Simulation summary

compound	space group	case	theory	result	experimental value
Ni<sub>2</sub>CoGe	F-43m	-	MGGAC	density of states within about 0.2 eV of the Fermi energy 1.028 states/eV per atom; mean Fermi speed 2.038 10⁵ m/s	-
MnSeSN<sub>3</sub>Cl<sub>2</sub>	P-1	-	r²SCANh	net magnetic moment μ 0.25 Bohr magnetons per atom	-
V<sub>2</sub>Si	I4/mcm	-	DFT (r2SCAN)	mean atomic volume 13.1 Å3/atom	-
SrPd<sub>2</sub>SnP	I4mm	-	DFT (r2SCAN)	a-axis lattice constant 4.455 Å; c-axis length 10.40 Å; density 7.242 g/cc; average nearest-neighbour interatomic distance 2.668 Å; shortest Sn–X distance (X in the first shell) 2.659 Å; distance from tin to the furthest atom in its first coordination sphere 2.676 Å	-
InGaPSb	P2221	+3% biaxial strain in the (001) plane	PET-OMat-S+D3(BJ) (machine-learned potential)	E<sub>strained</sub> − E<sub>unstrained</sub> 11.02 meV atom⁻¹; half-trace of the in-plane stress tensor (compression negative) 2.081 GPa	-
AgAu2CoIn2	P3m1	-	DFT (r2SCAN)	density 12.60 g/cc; average nearest-neighbour interatomic distance 2.782 Å; a-axis lattice constant 4.559 Å; c-axis length 5.789 Å; average distance from the Co site to its 14 nearest neighbors 2.992 Å	-
BaLa<sub>2</sub>MgS<sub>5</sub>	I4/mcm	+2% [110] uniaxial strain	DFT (PBEsol)	mean atomic volume 24.2 Å3/atom	-
CaIrNi	Imma	-	DFT (PBEsol)	E<sub>form</sub> -0.36 eV atom⁻¹	-
TaTiMn	Imma	-	DFT (PBEsol)	computed bandgap 0.00 eV	-
MgHg2Zn3S6	Cm	-	DFT-LDA	m<sub>h</sub>* (harmonic average over directions) 0.352 m0	-
ZnGa<sub>2</sub>S<sub>2</sub>TeSe	P1	-0.8% [001] uniaxial strain	RS-DDH	computed E<sub>g</sub> (direct) 2.403 eV; median ħω of optical transitions 6.022 eV	-
CH<sub>4</sub>N<sub>2</sub>O	Pnma	at 2 GPa	M06-HF	computed E<sub>g</sub> (direct) 12.89 eV	-
CrSi2	Fddd	+3.38% shear strain between [010] and [100]	DFT (r2SCAN)	strong-absorption edge at α = 10 × 10⁴ cm⁻¹ 0.978 eV; reflectance (589 nm) 50.30 %; real refractive index (589 nm) 4.381; imaginary part of the refractive index at 589 nm 2.511; real refractive index (193 nm) 2.655; imaginary part of the refractive index at 193 nm 3.931	CrSi2 (P6222): refractive index 5.697 (at 13776 nm, polycrystalline film)
Co<sub>4</sub>Pt<sub>5</sub>Cu	P4/mmm	-	MACE-MPA-0 (machine-learned potential)	E<sub>form</sub> -0.10 eV atom⁻¹	-
In<sub>2</sub>Al<sub>2</sub>P<sub>3</sub>Sb	Cm	-	MACE-MPA-0+D3(BJ) (machine-learned potential)	mean atomic volume 24.5 Å3/atom	-
C<sub>2</sub>Cl<sub>4</sub>N<sub>3</sub>Bi	Cmcm	-	DFT-LDA	density of states within about 0.4 eV of the Fermi energy 0.465 states/eV per atom	-